formula & symmetry & case & observed & theory & remark & result \\
\hline
tetragonal HfCdTl$_{2}$Se$_{4}$ & I$\bar{4}$2m & - & - & r²SCAN+rVV10 & - & magnetic moment 0.00 μB/atom \\
RhLuO$_{3}$ perovskite & - & - & - & G₀W₀@r²SCAN, before the exciton & - & calculated G0W0 band gap without excitonic effects 2.32 eV \\
tetragonal OsRbCl$_{6}$ & P4/nmm & - & - & r²SCAN+rVV10 & - & magnetic moment 0.00 μB/atom \\
orthorhombic Na$_{2}$GeSe$_{3}$ & Cmc2$_{1}$ & - & Na2GeSe3 (monoclinic, second modification): density 3.76 g/cm³ (directly measured) & r²SCAN+rVV10 & - & density ρ 3.48 g/cm^3; decomposition energy (negative if stable) 45 meV atom⁻¹; cohesive energy (E$_{coh}$) 3.25 eV atom⁻¹ \\
orthorhombic cobalt orthovanadate & Cmce & - & density 4500 kg/m³ & r²SCAN+U+rVV10 & - & density ρ 4.75 g/cm^3; decomposition energy (negative if stable) -29 meV atom⁻¹ \\
tetragonal PtNa$_{2}$H$_{4}$ & I4/mmm & - & - & r²SCAN & - & formation energy -0.45 eV atom⁻¹ \\
monoclinic MoGa$_{3}$O$_{6}$ & Cm & - & - & r²SCAN+U & - & magnetic moment 0.00 μB/atom \\
cubic cadmium hexafluorozirconate & Fm$\bar{3}$m & - & - & r²SCAN+U & - & calculated lowest direct bandgap 7.19 eV \\
Tl2BrCl & P21/m & - & - & r²SCAN+rVV10 & - & formation energy -1.04 eV atom⁻¹ \\
orthorhombic CoFeSi & Pnma & - & - & r²SCAN & - & volume 11.4 Å^3/atom \\
RbNa2ScF6 & P31c & - & - & r²SCAN & - & formation energy -3.49 eV atom⁻¹ \\
WC-type molybdenum mononitride & P$\bar{6}$m2 & - & MoN (δ, hexagonal): bulk modulus 345 GPa & r²SCAN & - & B$_{0}$ 371 GPa \\
monoclinic MnP$_{2}$O$_{7}$ & P2$_{1}$ & - & - & r²SCAN & - & density ρ 3.20 g/cm^3; decomposition energy (negative if stable) 9 meV atom⁻¹; cohesive energy (E$_{coh}$) 5.20 eV atom⁻¹ \\
2H-NbS2 & P63/mmc & - & - & r²SCAN+rVV10 & - & spin polarisation of the current along its most favourable direction 0.0 %; maximum altermagnetic splitting ΔE$_{max}$ 0.00 eV; average altermagnetic (AM) splitting of opposite-spin bands 0.000 eV \\
LiYbSn & P63/mmc & - & - & r²SCAN & - & volume 23.7 Å^3/atom \\
orthorhombic sodium tetrafluoroaurate & Pcca & - & - & r²SCAN & - & magnetic moment 0.00 μB/atom \\
Li3TbBi2 & P-3m1 & - & - & r²SCAN & - & density ρ 7.28 g/cm^3 \\
monoclinic KLuC$_{2}$O$_{6}$ & C2/c & - & - & HSE06 & - & calculated band gap E$_{g}$ 6.49 eV \\
triclinic Ga$_{4}$Mn$_{3}$Si$_{3}$N$_{10}$ & P1 & - & - & r²SCAN & - & maximum magnetic moment on an individual atom 3.81 μ_B; magnetisation μ$_{0M}$ 0.00 T; energetic preference for ferromagnetism over the lowest-lying alternative ordering -210 meV per magnetic atom \\
rhombohedral InAsF$_{6}$ & R$\bar{3}$m & - & - & HSE06 & - & calculated lowest direct bandgap 5.40 eV; density ρ 3.73 g/cm^3; decomposition energy (negative if stable) 254 meV atom⁻¹ \\
NaRh2B2 & P6222 & - & - & r²SCAN & - & magnetic moment 0.00 μB/atom \\
orthorhombic Ir$_{4}$MoCeSi$_{2}$ & Immm & - & - & r²SCAN & - & density ρ 13.57 g/cm^3; cohesive energy (E$_{coh}$) 6.57 eV atom⁻¹; N(E$_{F}$) 0.74 per eV per atom \\
KAu(IO3)4 & P1 & - & - & r²SCAN & - & volume 16.6 Å^3/atom \\
cubic Gd$_{2}$PbSe$_{4}$ & Fd$\bar{3}$m & - & - & r²SCAN & - & formation energy -1.68 eV atom⁻¹ \\
Eu2CoH6Cl & R-3m & - & - & r²SCAN & - & maximum magnetic moment on an individual atom 6.66 μ_B; magnetisation μ$_{0M}$ 1.27 T; energetic preference for ferromagnetism over the lowest-lying alternative ordering 3 meV per magnetic atom \\
orthorhombic Na$_{2}$CsBO$_{3}$ & Pmmn & - & - & r²SCAN & - & B$_{0}$ 54 GPa \\
hexagonal Tl$_{2}$Eu & P6$_{3}$/mmc & - & - & r²SCAN & - & B$_{0}$ 38 GPa \\
tetragonal IrBa$_{2}$O$_{5}$ & P4/mmm & - & - & r²SCAN+rVV10 & - & maximum magnetic moment on an individual atom 1.00 μ_B; magnetisation μ$_{0M}$ 0.00 T; energetic preference for ferromagnetism over the lowest-lying alternative ordering -69 meV per magnetic atom \\
orthorhombic Ni$_{2}$VSb$_{3}$ & Cmcm & double counting: fixed, kelvin: 600 & - & PBEsol+DMFT at 600 K with a fixed double counting & - & magnetic-ion contribution to the states at the poorer edge of the DMFT gap (0 if there is no gap or a wide band sets it) 0.0 % \\
tetragonal Fe$_{3}$Te & P4/nmm & - & - & r²SCAN+rVV10 & the magnetic order is undecided & magnetic moment 0.00 μB/atom \\
fergusonite LuNbO4 & C2/c & - & - & PBEsol & - & density ρ 7.86 g/cm^3 \\
monoclinic P$_{4}$H$_{6}$F$_{6}$O$_{2}$ & C2 & - & - & r²SCAN+rVV10 & - & volume 12.4 Å^3/atom \\